When Nb2MoReS8 (Pmm2) is calculated with GFN1-xTB (tight binding) (remark: doubtful: it relaxed to a cell whose proportions differ from the given one's by over 8%), the mean atomic volume is 17 Å3/atom.
We ran r2SCAN on Al$_{3}$As$_{2}$O$_{12}$P (C2, No. 5) (remark: doubtful) and found that its hole effective mass m$_{h}$* harmonically averaged over directions is 8.200 m_0.
When ordered Hf$_{0.75}$Zr$_{0.25}$Se$_{2}$ (P$\bar{3}$m1, No. 164) is calculated with rSCAN (remark: doubtful: it includes the strain energy of another functional's geometry), the HfSe$_{2}$–ZrSe$_{2}$ mixing energy (P$\bar{3}$m1 endmembers as reference) is 0.352 meV/atom.
We ran PBE on CdNiS$_{2}$ (P3m1, No. 156) and found that its formation energy per atom is -0.3 eV per atom.